r2SCAN run on Mg2InVO6 in R3 finished: average Bader volume of Mg = 4.6 Å3, average Bader volume of In = 11.9 Å3, average Bader volume of V = 6.4 Å3, average Bader volume of O = 13.1 Å3
r2SCAN+rVV10 run on ZrP2Se7 in No. 70 finished: average Bader volume of Zr = 13.7 Å3, average Bader volume of P = 14.8 Å3, average Bader volume of Se = 31.1 Å3
r2SCAN+rVV10 run on Ba4P in No. 43 finished: average Bader volume of Ba = 55.6 Å3, average Bader volume of P = 46.0 Å3
r2SCAN+U run on SrCaMnRuO6 in No. 4 finished: average Bader volume of Sr = 14.9 Å3, average Bader volume of Ca = 11.4 Å3, average Bader volume of Mn = 7.4 Å3, average Bader volume of Ru = 9.8 Å3, average Bader volume of O = 12.1 Å3
r2SCAN run on Ti4RuAg in No. 123 finished: average Bader volume of Ti = 13.5 Å3, average Bader volume of Ru = 20.9 Å3, average Bader volume of Ag = 22.4 Å3
r2SCAN run on B2 sodium hydride finished: average Bader volume of Na = 9.5 Å3, average Bader volume of H = 15.7 Å3
r2SCAN+rVV10 run on Ta2IrTe6 in No. 12 finished: average Bader volume of Ir = 19.6 Å3, average Bader volume of Ta = 16.0 Å3, average Bader volume of Te = 31.3 Å3
r2SCAN run on Sn3B4O9 in No. 14 finished: average Bader volume of Sn = 27.2 Å3, average Bader volume of B = 1.3 Å3, average Bader volume of O = 13.8 Å3
r2SCAN run on La3Pd2Cu9 in No. 71 finished: average Bader volume of La = 20.9 Å3, average Bader volume of Pd = 19.2 Å3, average Bader volume of Cu = 15.6 Å3
r2SCAN run on Sr4MgRe2O12 in No. 166 finished: average Bader volume of Sr = 15.8 Å3, average Bader volume of Mg = 4.3 Å3, average Bader volume of Re = 8.4 Å3, average Bader volume of O = 12.7 Å3
r2SCAN run on Nb2PdSe5 in No. 12 finished: average Bader volume of Pd = 18.5 Å3, average Bader volume of Nb = 13.6 Å3, average Bader volume of Se = 25.7 Å3
r2SCAN run on Ba2Pd5Pt5 in Pmmm finished: average Bader volume of Ba = 22.6 Å3, average Bader volume of Pd = 16.9 Å3, average Bader volume of Pt = 20.2 Å3
r2SCAN run on Zr8Rh in I4/mmm finished: average Bader volume of Zr = 21.1 Å3, average Bader volume of Rh = 25.4 Å3
r2SCAN run on Pd4Ga3 in No. 148 finished: average Bader volume of Pd = 16.7 Å3, average Bader volume of Ga = 12.5 Å3
r2SCAN run on MgSbF5 in No. 14 finished: average Bader volume of Mg = 4.6 Å3, average Bader volume of Sb = 17.6 Å3, average Bader volume of F = 14.7 Å3
r2SCAN+rVV10 run on C15H11NO2S6 in No. 2 finished: average Bader volume of C = 9.5 Å3, average Bader volume of H = 6.2 Å3, average Bader volume of O = 14.6 Å3, average Bader volume of N = 16.0 Å3, average Bader volume of S = 25.4 Å3
r2SCAN+rVV10 run on Li2PaSnCl8 in No. 2 finished: average Bader volume of Li = 3.7 Å3, average Bader volume of Pa = 19.7 Å3, average Bader volume of Sn = 22.5 Å3, average Bader volume of Cl = 34.2 Å3
r2SCAN+U run on Sr2CrO4Cl in No. 57 finished: average Bader volume of Sr = 17.2 Å3, average Bader volume of Cr = 7.7 Å3, average Bader volume of Cl = 32.8 Å3, average Bader volume of O = 16.0 Å3
r2SCAN run on ScNbP in Pnma finished: average Bader volume of Sc = 11.2 Å3, average Bader volume of Nb = 18.1 Å3, average Bader volume of P = 21.9 Å3
r2SCAN+rVV10 run on C13H16O5 in C2 finished: average Bader volume of C = 8.6 Å3, average Bader volume of H = 5.8 Å3, average Bader volume of O = 14.3 Å3
r2SCAN+rVV10 run on LaPtTe in No. 12 finished: average Bader volume of La = 22.0 Å3, average Bader volume of Pt = 26.5 Å3, average Bader volume of Te = 34.7 Å3
r2SCAN+U run on K4U3MoO12 in No. 139 finished: average Bader volume of K = 17.8 Å3, average Bader volume of U = 14.3 Å3, average Bader volume of Mo = 13.2 Å3, average Bader volume of O = 14.7 Å3
r2SCAN+U run on chromium(II,III) oxide in No. 141 finished: average Bader volume of Cr = 8.8 Å3, average Bader volume of O = 11.6 Å3
r2SCAN+rVV10 run on ZrSeI in Pmmn finished: average Bader volume of Zr = 14.5 Å3, average Bader volume of Se = 29.9 Å3, average Bader volume of I = 42.5 Å3